Simulation summary

Task: estimate the DFT-r2SCAN result for triclinic Cu2Pt3O8 (space group P-1).
Answer: electron effective mass at 18° from [1−10] 5.0 m_e, electron effective mass at 17° from [111] 11 m_e and electron effective mass at 16° from the normal to the ab plane 26 m_e